Calculated properties

PBE0-D3(BJ)/SMD//B3LYP-D4 run on aqueous scission of the Si-Si bond in SiH(OH)-Si by HF together with H₃O⁺ on the edge of a 10-atom silicon cage terminated with H, a cluster model of Si (100), 3 further explicit waters, etchant at 1 mol/L, its parts already together, associative path (remark: this method missed its lab check; the change with temperature is unreliable) finished: log10 of the Eyring rate constant per bond (s⁻¹) at 80 °C and 1 M preassociated etchant = -3.9
DLPNO-CCSD(T)/CBS//B3LYP-D4 plus ωB97M-V/SMD solvation run on the aqueous cleavage of the Si-N bond of Si(NH2)2(OH)-NH2 (a cluster model of silicon nitride) by F⁻ with NH4⁺, 3 further explicit waters, etchant at 1 mol/L, its parts already together, associative path (remark: this method missed its lab check; the change with temperature is unreliable; ωB97M-V's Si-N barriers are far below those from measured etch rates) finished: log10 of the Eyring rate constant per bond (s⁻¹) at 80 °C and 1 M preassociated etchant = 6.6
LC-ωPBE-D3(BJ)/SMD//B3LYP-D4 run on the aqueous cleavage of the Si-N bond of Si(SiH3)2(NH2)-NHSiH3 (a cluster model of silicon-rich nitride) by water (helped by H3PO4), 3 further explicit waters, etchant at 1 mol/L, associative path (remark: this method missed its lab check; the change with temperature is unreliable; probably overstates the barrier, as another protonated group would leave first; ωB97M-V's Si-N barriers are far below those from measured etch rates) finished: log10 of the per-bond transition state theory rate in s⁻¹ at 80 °C in 1 M etchant = 6.7, log10 of the per-bond transition state theory rate in s⁻¹ at 160 °C in 1 M etchant = 7.7
LC-ωPBE-D3(BJ)/SMD//B3LYP-D4 run on Si-N cleavage reaction in silicon nitride wet etching by aqueous OH⁻ (model cluster Si(OH)₃-NHSiH₃), 6 further explicit waters, etchant at 1 mol/L, associative path (remark: this method missed its lab check; the change with temperature is unreliable; ωB97M-V's Si-N barriers are far below those from measured etch rates) finished: log10 of the per-bond transition state theory rate in s⁻¹ at 80 °C in 1 M etchant = 3.4
PBE0-D3(BJ)/SMD//B3LYP-D4 run on reaction SiF₃-OH + H₃PO₄ + H₃O⁺ (Si–O cleavage, aq), 3 further explicit waters, etchant at 1 mol/L, its parts already together, associative path (remark: this method missed its lab check; the change with temperature is unreliable) finished: log10 of the Eyring rate constant per bond (s⁻¹) at 80 °C and 1 M preassociated etchant = 2.8, log10 of the Eyring rate constant per bond (s⁻¹) at 160 °C and 1 M preassociated etchant = 2.7
ωB97M-V/C-PCM//B3LYP-D4 run on reaction of H₃O⁺(aq) with the low-k SiOCH model cluster Si(CH₃)(OH)₂-OSiH₃ that hydrolyzes the Si–O bond, no further explicit waters, etchant at 1 mol/L, associative path (remark: this method missed its lab check; the change with temperature is unreliable; with so few waters the barrier may be far off) finished: log10 of the per-bond transition state theory rate in s⁻¹ at 80 °C in 1 M etchant = 4.7, log10 of the per-bond transition state theory rate in s⁻¹ at 160 °C in 1 M etchant = 6.2
PBE0-D3(BJ)/SMD//B3LYP-D4 run on oxidation of the Si–Ge linkage in the SiGe model compound SiF₃–Ge(SiH₃)₃ with AcOOH in H2O, 3 further explicit waters, etchant at 1 mol/L, multistep oxidation (remark: this method missed its lab check; the change with temperature is unreliable; ωB97M-V's barriers for Ge and SiGe are far above those from measured etch rates) finished: log10 of the per-bond transition state theory rate in s⁻¹ at 80 °C in 1 M etchant = 4.2
PBE0-D3(BJ)/SMD//B3LYP-D4 run on aqueous Sc-N scission with HF as the etching species (ScF₂(H₂O)-NHSc(OH)₂(H₂O) cluster for ScN), 3 further explicit waters, etchant at 1 mol/L, a path on which the metal first binds the new group (remark: this method missed its lab check; the change with temperature is unreliable; the metal has fewer neighbors than in many solids, so may react far more easily than its film; the metal may hold too few waters; ωB97M-V's barriers on metals are below measured ones; forms with a further bridge, which can be much lower, were left out) finished: log10 of the per-bond transition state theory rate in s⁻¹ at 80 °C in 1 M etchant = 6.1